{"formula": "ZnPd₂Ti", "sg": "I4/mmm", "xc": "DFT-PBEsol", "remark": "doubtful: the average over energy may be far from the value at the Fermi level itself, and can even change the other way", "density of states within about 0.4 eV of the Fermi level [states/eV per atom]": 0.715}
{"formula": "Al₆In₃B₂C", "sg": "C2/m", "xc": "DFT (r2SCAN)", "density of states within about 0.4 eV of the Fermi level [states/eV per atom]": 0.308, "shear modulus (Hill average) [GPa]": 32.22, "Young's modulus (Hill average) [GPa]": 83.94, "highest zone-centre vibration of the computed cell [cm⁻¹]": 737.2, "Poisson's ratio (Hill average)": 0.302, "longitudinal speed of sound in a polycrystal [km/s]": 5.170}
{"formula": "Sn3Si8C3", "sg": "Cm", "case": "Ga substituting for Sn (site 2 of 3), 1 in 9", "xc": "MS-PBEl", "remark": "doubtful: the cells may differ in a second way, such as a distortion that only some of them made, so their differences needn't come from the stated change", "density of states within about 0.4 eV of the Fermi level [states/eV per atom]": 0.178}
{"formula": "Co₅Fe₉Mn₂", "sg": "P4/mmm", "xc": "DFT-PBEsol", "density of states within about 0.4 eV of the Fermi level [states/eV per atom]": 0.920, "spin polarisation near the Fermi level [%]": 4.05, "largest spin moment on one atom [μB]": 2.534}
{"formula": "ZnCoZr", "sg": "P31m", "case": "point defect Mn_Co (9-fold site), on 1 of 9 sublattice sites", "xc": "DFT (r2SCAN)", "density of states within about 0.4 eV of the Fermi level [states/eV per atom]": 0.860}
{"formula": "MoRh4", "sg": "C2/m", "case": "Mn substituting for Mo, 1 in 6", "xc": "DFT (r2SCAN)", "density of states within about 0.4 eV of the Fermi level [states/eV per atom]": 1.065, "spin polarisation near the Fermi level [%]": 0.75, "net spin moment of the cell [μB]": 4.056, "largest spin moment on one atom [μB]": 3.901}
{"formula": "r-Al₂Ti", "case": "point defect Zn_Ti, on 1 of 8 sublattice sites", "xc": "HSEsol", "density of states within about 0.4 eV of the Fermi level [states/eV per atom]": 0.330}
{"formula": "Mn3Co4Si", "sg": "I4/mmm", "xc": "r²SCAN+rVV10", "density of states within about 0.4 eV of the Fermi level [states/eV per atom]": 0.541, "spin polarisation near the Fermi level [%]": 71.67, "largest spin moment on one atom [μB]": 3.162}
{"formula": "PdRh₂Sb", "sg": "I4/mmm", "case": "point defect V_Sb⁰, 32 atoms per supercell", "xc": "hybrid DFT (HSE06)", "density of states within about 0.4 eV of the Fermi level [states/eV per atom]": 0.753}
{"formula": "Nb₁₀Si₆C", "sg": "P3̄1m", "case": "point defect Cᵢ⁰, 34 atoms per supercell", "xc": "r²SCAN+SOC", "density of states within about 0.4 eV of the Fermi level [states/eV per atom]": 0.461}
{"formula": "MgYCu", "sg": "P-62m", "case": "Lu substituting for Y, 5.56% Lu", "xc": "r²SCAN+SOC", "density of states within about 0.4 eV of the Fermi level [states/eV per atom]": 0.797}
{"formula": "La4SnSb2", "sg": "I-42d", "case": "neutral Sn-on-Sb antisite, 28-atom cell", "xc": "DFT (r2SCAN)", "density of states within about 0.4 eV of the Fermi level [states/eV per atom]": 0.841}
{"formula": "Al₅InN₄P₂", "sg": "Cm", "case": "point defect Oᵢ⁰, 36 atoms per supercell", "xc": "DFT-PBEsol", "density of states within about 0.4 eV of the Fermi level [states/eV per atom]": 0.083}
{"formula": "Ga₄Zn₃Ca₂Si", "sg": "P4̄m2", "case": "point defect V_Zn⁰ (5-fold site), 30 atoms per supercell", "xc": "DFT (r2SCAN)", "density of states within about 0.4 eV of the Fermi level [states/eV per atom]": 0.274}
{"formula": "MoZrTi₂C₄", "sg": "R3m", "case": "point defect V_C⁰ (next to 3 Mo and 3 Zr), 32 atoms per supercell", "xc": "HISS", "remark": "doubtful: the average over energy may be far from the value at the Fermi level itself, and can even change the other way", "density of states within about 0.4 eV of the Fermi level [states/eV per atom]": 0.200}
{"formula": "Ca3Pd2Au7", "sg": "C2/m", "case": "Na substituting for Ca (20-fold site), 1 in 9", "xc": "BEEF-vdW", "density of states within about 0.4 eV of the Fermi level [states/eV per atom]": 0.370}